Simulation summary

Q: What does HSE06 give for a C–Ga defect pair (C$_{O}$–Ga$_{Zr}$) in monoclinic zirconium dioxide (charge +2, spin 1/2, on the O site with 3 Zr at a mean 2.09 Å, about C1 symmetry, nucleus: Zr with 6 O at 2.02 to 2.28 Å and 1 C at 2.68 Å, 2.68 Å from the atom with the most spin) (remark: the isotropic part is numerically unsure by about 3 MHz; the isotropic part lacks core polarization)?
A: The a$_{iso}$(⁹¹Zr) is -0.23 MHz.